Compound; Symmetry; System; Method; Remark; Result
cesium hexafluorobismuthate; R-3; -; r2SCAN+rVV10; doubtful: it includes the strain energy of another functional's geometry; formation energy -2.42 eV per atom
Si3GeN4O2; P1; -; MACE-MPA-0 (machine-learned potential); -; elastic Debye temperature 704.1 K
zirconium titanate; Pmc2_1; P-for-O substitution (next to 2 Zr), 6.25% P doping; B3LYP; -; "theoretical gap between filled and empty levels 2.249 eV; net spin moment of the cell 1 μB; largest spin moment on one atom 0.352 μB"
HgCdSeTe; R3m; (11-20) surface, 9.1 Å film; PBE+D3; -; electron affinity 4.26 eV
Sc3In2N5(100) surface; C2/m; 14.0 Å thin film; DFT (PBEsol); -; ionization energy 3.84 eV
Sn5Si3; P-43m; P-for-Si substitution, 1/12 substitution; DFT (PBEsol); -; "lattice constant a 6.138 Å; mean distance from the doped site to its 4 nearest neighbours 2.642 Å; change in volume per atom 0.503 %"
nisbite (nickel diantimonide); -; (100) surface, 7.8 Å thin film; DFT (PBE); -; work function 4.44 eV
TaMoSe3Te; P3m1; Sc-for-Mo substitution, 1/4 substitution; rVV10; doubtful; density of states within about 0.4 eV of the Fermi level 0.682 states/eV per atom
CuAl5; Cmmm; Co-for-Cu substitution, 1/6 substitution; DFT (PBEsol); -; "lattice constant a 3.878 Å; lattice constant b 11.65 Å; lattice constant c 4.008 Å; mean distance from the doped site to its 12 nearest neighbours 2.700 Å; change in volume per atom -0.894 %"
alpha-tin monoxide; -; Cu-for-Sn substitution, 1/16 substitution; DFT (r2SCAN); doubtful: it includes the strain energy of another functional's geometry; substitution energy 1.62 eV
NaAgO; F-43m; -; RPBE; -; formation energy -0.53 eV per atom
AlIn2GaN4; Pm; -; PET-MAD-S 1.6 (machine-learned potential); -; "transverse speed of sound in a polycrystal 3.615 km/s; elastic Debye temperature 508.7 K"
Ga2AlAs3(010) surface; Imm2; 18.1 Å thin film; PBE+rVV10L; -; theoretical band gap 0.83 eV
InBP2; P-4m2; Ge substituting for In, 1 in 8; DFT (PBE); -; substitution energy 0.51 eV
FeCoPtNi(110) surface; P4mm; 3.7 Å thin film; DFT (PBE); doubtful: it includes the strain energy of another functional's geometry; surface energy 2.32 J/m²
SnSi2; P3m1; neutral vacant Sn site (site 2 of 2), simulation box of 24 atoms; DFT (r2SCAN); -; "net spin moment of the cell 0.001 μB; largest spin moment on one atom 0.000 μB"